{"formula": "Cl diffusion along the Σ11 symmetric tilt grain boundary of fcc Ag with boundary plane (113) and tilt axis [1-10]", "xc": "DFT-r2SCAN", "remark": "this method missed its lab check", "segregation energy from its most stable site in bulk Ag (negative if bound) [eV]": -0.20}